Simulation summary

r2SCAN+rVV10 gives HgILiSe in Pmma, orthorhombic an EFG Vzz (Li) of -0.072 ×10²¹ V/m², a Li-site field-gradient asymmetry parameter of 0.75, an abs(CQ) for Li of 0.069 MHz, a highest Li NQR frequency of 0.038 MHz, an EFG Vzz (Se) of -32.6 ×10²¹ V/m² and a Se-site field-gradient asymmetry parameter of 0.31.
r2SCAN+rVV10 predicts that C5H7BrO2Pd in P-1 has an EFG Vzz (Br) of -23.6 ×10²¹ V/m², a Br-site field-gradient asymmetry parameter of 0.22, an abs(CQ) for Br of 176 MHz and a highest Br NQR frequency of 88.8 MHz.
r2SCAN meta-GGA predicts that Rh4BiSb12 in Im-3 has an EFG Vzz (Rh) of -1.97 ×10²¹ V/m², a Rh-site field-gradient asymmetry parameter of 0.00, an EFG Vzz (Bi) of 0.00 ×10²¹ V/m², an EFG Vzz (Sb) of -17.5 ×10²¹ V/m², a Sb-site field-gradient asymmetry parameter of 0.75 and an abs(CQ) for Sb of 229 MHz.
r2SCAN meta-GGA predicts that Nb2AlC MAX phase in P63/mmc has an EFG Vzz (Nb) of 4.49 ×10²¹ V/m², a Nb-site field-gradient asymmetry parameter of 0.00, an abs(CQ) for Nb of 34.7 MHz, a highest Nb NQR frequency of 5.79 MHz, an EFG Vzz (Al) of -4.11 ×10²¹ V/m² and an Al-site field-gradient asymmetry parameter of 0.00.
r2SCAN+rVV10 gives GeHg2S4 in I-42m, tetragonal an EFG Vzz (Ge) of 2.75 ×10²¹ V/m², a Ge-site field-gradient asymmetry parameter of 0.00, an abs(CQ) for Ge of 13.0 MHz, a highest Ge NQR frequency of 2.17 MHz, an EFG Vzz (S) of 10.2 ×10²¹ V/m² and a S-site field-gradient asymmetry parameter of 0.94.
r2SCAN meta-GGA predicts that GeS3Se2Y6 in C2/m, monoclinic has an EFG Vzz (Ge) of -0.36 ×10²¹ V/m², a Ge-site field-gradient asymmetry parameter of 0.84, an abs(CQ) for Ge of 1.71 MHz, a highest Ge NQR frequency of 0.268 MHz, an EFG Vzz (Se) of 1.99 ×10²¹ V/m² and a Se-site field-gradient asymmetry parameter of 0.02.
r2SCAN meta-GGA predicts that Fe6Pd12Zn in R-3, rhombohedral has an EFG Vzz (Fe) of -1.15 ×10²¹ V/m², a Fe-site field-gradient asymmetry parameter of 0.40, an EFG Vzz (Zn) of 0.59 ×10²¹ V/m², a Zn-site field-gradient asymmetry parameter of 0.00, an abs(CQ) for Zn of 1.74 MHz and a highest Zn NQR frequency of 0.522 MHz.
r2SCAN meta-GGA predicts that AgBaO6Se2 in C2/c, monoclinic has an EFG Vzz (Se) of -34.5 ×10²¹ V/m² and a Se-site field-gradient asymmetry parameter of 0.12.
r2SCAN meta-GGA predicts that CoSc2Si2 in C2/m, monoclinic has an EFG Vzz (Co) of 4.40 ×10²¹ V/m², a Co-site field-gradient asymmetry parameter of 0.77, an abs(CQ) for Co of 44.7 MHz and a highest Co NQR frequency of 8.96 MHz.
r2SCAN meta-GGA predicts that GeNb3O6 in P63/mcm, hexagonal has an EFG Vzz (Ge) of -5.56 ×10²¹ V/m², a Ge-site field-gradient asymmetry parameter of 0.00, an abs(CQ) for Ge of 26.3 MHz, a highest Ge NQR frequency of 4.39 MHz, an EFG Vzz (O) of 2.71 ×10²¹ V/m² and an O-site field-gradient asymmetry parameter of 0.81.
r2SCAN meta-GGA predicts that BaN8OSi6 in Imm2, orthorhombic has an EFG Vzz (Ba) of -8.51 ×10²¹ V/m², a Ba-site field-gradient asymmetry parameter of 0.85, an abs(CQ) for Ba of 48.6 MHz, a highest Ba NQR frequency of 27.0 MHz, an EFG Vzz (O) of 8.15 ×10²¹ V/m² and an O-site field-gradient asymmetry parameter of 0.49.
r2SCAN meta-GGA predicts that cesium beryllium phosphate in Pnma, orthorhombic has an EFG Vzz (Cs) of 3.08 ×10²¹ V/m², a Cs-site field-gradient asymmetry parameter of 0.68, an abs(CQ) for Cs of 0.255 MHz, a highest Cs NQR frequency of 0.052 MHz, an EFG Vzz (Be) of -0.094 ×10²¹ V/m² and a Be-site field-gradient asymmetry parameter of 0.38.
r2SCAN+rVV10 predicts that FrSe2Y in R-3m, rhombohedral has an EFG Vzz (Fr) of -39.0 ×10²¹ V/m², a Fr-site field-gradient asymmetry parameter of 0.00, an EFG Vzz (Y) of 1.60 ×10²¹ V/m², an Y-site field-gradient asymmetry parameter of 0.00, an EFG Vzz (Se) of -0.35 ×10²¹ V/m² and a Se-site field-gradient asymmetry parameter of 0.00.
r2SCAN meta-GGA predicts that BaCdO6Se2 in Pnma, orthorhombic has an EFG Vzz (Ba) of -5.85 ×10²¹ V/m², a Ba-site field-gradient asymmetry parameter of 0.63, an abs(CQ) for Ba of 33.4 MHz, a highest Ba NQR frequency of 17.7 MHz, an EFG Vzz (Cd) of 8.18 ×10²¹ V/m² and a Cd-site field-gradient asymmetry parameter of 0.18.
r2SCAN meta-GGA gives HfMn4Nb in P-3m1, trigonal an EFG Vzz (Hf) of -7.22 ×10²¹ V/m², a Hf-site field-gradient asymmetry parameter of 0.48, an abs(CQ) for Hf of 588 MHz, a highest Hf NQR frequency of 123 MHz, an EFG Vzz (Nb) of -3.01 ×10²¹ V/m² and a Nb-site field-gradient asymmetry parameter of 0.22.
r2SCAN meta-GGA gives FeNb2V3 in P63/mmc, hexagonal an EFG Vzz (Nb) of -1.21 ×10²¹ V/m², a Nb-site field-gradient asymmetry parameter of 0.00, an abs(CQ) for Nb of 9.37 MHz, a highest Nb NQR frequency of 1.56 MHz, an EFG Vzz (V) of -1.38 ×10²¹ V/m² and a V-site field-gradient asymmetry parameter of 0.28.
r2SCAN+U gives CoF6K2Na in Immm, orthorhombic an EFG Vzz (K) of -0.24 ×10²¹ V/m², a K-site field-gradient asymmetry parameter of 0.61, an abs(CQ) for K of 0.357 MHz, a highest K NQR frequency of 0.189 MHz, an EFG Vzz (Na) of -0.117 ×10²¹ V/m² and a Na-site field-gradient asymmetry parameter of 0.14.
r2SCAN+rVV10 gives LaAgTe2 in P-421m an EFG Vzz (Ag) of 4.68 ×10²¹ V/m², an Ag-site field-gradient asymmetry parameter of 0.00, an EFG Vzz (La) of -3.94 ×10²¹ V/m², a La-site field-gradient asymmetry parameter of 0.93, an abs(CQ) for La of 19.6 MHz and a highest La NQR frequency of 3.81 MHz.
r2SCAN meta-GGA predicts that TiCrNi14 in P4/mmm has an EFG Vzz (Ti) of -0.68 ×10²¹ V/m², a Ti-site field-gradient asymmetry parameter of 0.00, an abs(CQ) for Ti of 4.06 MHz, a highest Ti NQR frequency of 0.870 MHz, an EFG Vzz (Cr) of 0.40 ×10²¹ V/m² and a Cr-site field-gradient asymmetry parameter of 0.00.
r2SCAN+rVV10 gives Ta10SeS3 in P4mm an EFG Vzz (Se) of 8.00 ×10²¹ V/m² and a Se-site field-gradient asymmetry parameter of 0.00.
r2SCAN meta-GGA gives HfIn5Zr6 in P2/m, monoclinic an EFG Vzz (Hf) of 6.35 ×10²¹ V/m², a Hf-site field-gradient asymmetry parameter of 0.66, an abs(CQ) for Hf of 518 MHz and a highest Hf NQR frequency of 106 MHz.
r2SCAN meta-GGA predicts that O7Pb2Rh2 in Fd-3m, cubic has an EFG Vzz (Pb) of -17.4 ×10²¹ V/m², a Pb-site field-gradient asymmetry parameter of 0.00, an EFG Vzz (Rh) of -1.99 ×10²¹ V/m² and a Rh-site field-gradient asymmetry parameter of 0.00.
r2SCAN meta-GGA predicts that NbPd2Ti in P4/mmm, tetragonal has an EFG Vzz (Ti) of 0.38 ×10²¹ V/m², a Ti-site field-gradient asymmetry parameter of 0.00, an abs(CQ) for Ti of 2.24 MHz, a highest Ti NQR frequency of 0.480 MHz, an EFG Vzz (Nb) of -1.65 ×10²¹ V/m² and a Nb-site field-gradient asymmetry parameter of 0.00.
r2SCAN meta-GGA gives Bi4Na2O7 in C2/c, monoclinic an EFG Vzz (Na) of 2.01 ×10²¹ V/m², a Na-site field-gradient asymmetry parameter of 0.09, an abs(CQ) for Na of 5.06 MHz and a highest Na NQR frequency of 2.53 MHz.